{"compound": "MgAu5Cu4", "space_group": "P4/mmm", "method": "HSE", "remark": "doubtful: it includes the strain energy of another functional's geometry", "ΔHf [eV atom⁻¹]": -0.18}
{"compound": "Mg2InN", "space_group": "#166", "method": "GGA-PBEsol", "ΔHf [eV atom⁻¹]": -0.50}
{"compound": "LaAuGa2Al4", "space_group": "P4/mmm", "method": "HSE", "ΔHf [eV atom⁻¹]": -0.54}
{"compound": "MgNiO3", "space_group": "#148", "method": "GGA-PBEsol", "ΔHf [eV atom⁻¹]": -1.60}
{"compound": "NiPdSn8", "space_group": "#21", "method": "r²SCAN", "ΔHf [eV atom⁻¹]": -0.08}
{"compound": "Sn6Ge2Te5Se3", "space_group": "Immm", "method": "SG4", "ΔHf [eV atom⁻¹]": -0.28}
{"compound": "Cs3Bi3S3TeSe2", "space_group": "#8", "method": "GGA-PBEsol", "ΔHf [eV atom⁻¹]": -0.76}
{"compound": "BeCdHg2Te4", "space_group": "#82", "method": "r²SCAN", "ΔHf [eV atom⁻¹]": -0.34}